Simulation summary

## ordered AlAs0.5P0.5 (P-4m2)
WC results
remark: doubtful: it includes the strain energy of another functional's geometry
ΔE_mix vs. F-43m AlAs and F-43m AlP: 6.808 meV per atom